First-principles data

Crystal & System & Method & net upward shift of the ruthenium atom 137.6 fs into the trajectory [Å] & net upward shift of the ruthenium atom 173.6 fs into the trajectory [Å] & net upward shift of the ruthenium atom 215.6 fs into the trajectory [Å] \\
\hline
bare Ru(0001) & recoil ejection of Ru from the surface, kick along the outward normal to the Ru atom, which has 9 Ru-Ru bonds to the surface and is outermost, 0.76 nm² cell at 0 K, one trajectory after a recoil of 8.643 eV & r2SCAN molecular dynamics & 3.58 & 4.05 & 4.53 \\